DFT results

According to TASK, interstitial H near the SiO$_2$/Si(110) interface (0.1 Å into the Si from interface 2, bonded to 2 Si at charge +1, bonded to 1 Si at charge -1) (remark: one site in one model; shallow levels aren't counted; its depth differs with its charge) has an equilibrium trap charge state with E$_F$ at E$_v$ of Si of 1 e and a stable charge q with the Fermi energy at the bottom of the Si conduction band of -1 e.
At the TASK level, the oxygen–nitrogen-vacancy complex in the vicinity of the Si(001)–Si$_3$N$_4$ interface (0.1 Å into the Si from interface 1) (remark: one site in one model; shallow levels aren't counted) shows an equilibrium trap charge state with E$_F$ at E$_v$ of Si of 1 e and a stable charge q with the Fermi energy at the bottom of the Si conduction band of 0.00 e.
According to TASK, a Si dangling bond (backed by three Si) near the interface of HfO2/nitrided SiO2 on Si(001) (0.5 Å into the Si from interface 4, the lower (001) face of Si against SiO2) (remark: one site in one model; shallow levels aren't counted) has an equilibrium trap charge state with E$_F$ at E$_v$ of Si of 0.00 e and a stable charge q with the Fermi energy at the bottom of the Si conduction band of -1 e.
At the TASK level, interstitial H near the Si$_4$O$_5$N$_2$/Si(001) interface (2.5 Å into the Si from interface 2, bonded to 2 Si at charge +1, bonded to 1 Si at charge -1) (remark: one site in one model; shallow levels aren't counted; its depth differs with its charge) shows an equilibrium trap charge state with E$_F$ at E$_v$ of Si of 1 e and a stable charge q with the Fermi energy at the bottom of the Si conduction band of -1 e.
At the r2SCAN level, near-interface Si dangling bond (back bonds: 2 Si, 1 O) in a Hf$_{0.5}$Zr$_{0.5}$O$_2$/SiO$_2$/Si(001) stack (0.6 Å into the Si from interface 1, the upper (001) face of Si against SiO2) (remark: one site in one model; shallow levels aren't counted) shows an equilibrium trap charge state with E$_F$ at E$_v$ of Si of 1 e and a stable charge q with the Fermi energy at the bottom of the Si conduction band of 0.00 e.
According to HISS, interstitial H near the Al$_2$O$_3$/Si(001) interface (7.9 Å into the Si from interface 2, the lower (001) face of Si against Al2O3, bonded to 2 Si at charge +1, bonded to 1 Si at charge -1) (remark: one site in one model; shallow levels aren't counted) has an equilibrium trap charge state with E$_F$ at E$_v$ of Si of 1 e and a stable charge q with the Fermi energy at the bottom of the Si conduction band of -1 e.
According to HSE06, interstitial H near the interfaces of the Si(001)/SiO$_2$/ZrO$_2$ stack (6.5 Å into the Si from interface 1, the upper (001) face of Si against SiO2, bonded to 2 Si at charge +1, bonded to 1 Si at charge -1) (remark: one site in one model; shallow levels aren't counted; its depth differs with its charge) has an equilibrium trap charge state with E$_F$ at E$_v$ of Si of 1 e and a stable charge q with the Fermi energy at the bottom of the Si conduction band of -1 e.
At the HISS level, an N dangling bond bonded to two Si, close to the interface of Si$_2$N$_2$O on (001) Si (3.2 Å into the amorphous Si2N2O from interface 2) (remark: one site in one model; shallow levels aren't counted) shows an equilibrium trap charge state with E$_F$ at E$_v$ of Si of 0.00 e and a stable charge q with the Fermi energy at the bottom of the Si conduction band of -1 e.